Simulation summary

## Pd1 Pt1 S2 Se2(001) (P21/c, No. 14), slab thickness = 8.4 Å
HSE06@PBE results
calculated smallest direct gap: 0.801 eV

## Cs1 O6 Os2 (I41/amd, No. 141), neutral cesium vacancy defect (Vac_{Cs}), pure-element reservoirs, 36-atom supercell
SCAN results
remark: doubtful: it includes the strain energy of another functional's geometry
defect formation energy: 4.27 eV

## As1 Ga3 In2 N4 (P1, No. 1)
PBE0 results
calculated widest gap near the Fermi level: 1.859 eV
calculated gap between filled and empty levels: 1.859 eV

## 2H-MoS2 (P63/mmc), Sc substituting for Mo, 1 in 8
PBE0 results
remark: doubtful: the moment doesn't fit the electron count, so bands are partly filled on this k-mesh
calculated gap between filled and empty levels: 0.000 eV
net spin moment of the cell: 2.5 μB
largest spin moment on one atom: 0.538 μB

## Mo2 W1(10-10) (P-3m1, No. 164), slab thickness = 11.5 Å
r2SCAN results
remark: doubtful: it includes the strain energy of another functional's geometry
surface energy: 3.27 J/m2

## Cd1 In3(0001) (P63/mmc, No. 194), slab thickness = 10.8 Å
PET-OMat-S (machine-learned potential) results
surface energy: 0.22 J/m2

## C1 Ge2 Si3(11-20) (P3m1, No. 156), slab thickness = 9.1 Å
PBEsol results
mean distance to the nearest neighbour: 2.145 Å
distance between the film's outermost nuclei: 8.655 Å
shortest distance between two atoms: 1.818 Å

## Al3 N4 Sc1(11-20) (P3m1, No. 156), slab thickness = 8.0 Å
r2SCAN+rVV10 results
calculated band gap: 2.89 eV